| Crystal | Symmetry | System | Theory | Result |
|---|---|---|---|---|
| InGa2AlP4 | Cm | - | MACE-MPA-0 (machine-learned potential) | enthalpy of formation -0.41 eV per atom |
| orthorhombic MgZr2O5 | Cmcm, #63 | (001)-oriented surface, 15.6 Å film | rigid-ion Morse (force field) | surface energy 2.53 J m⁻² |
| Ga6PNAs3Sb | Cm | - | GGA-PBE | atomic volume 21.8 Å3/atom |
| rhombohedral Sb2Te3 (antimony(III) telluride) | R-3m, #166 | neutral V_Sb, 35-atom cell | PBE+D3(BJ) | average outward displacement of the defect's nearest neighbors -0.051 Å; displacement d_max of the most displaced host atom 0.143 Å |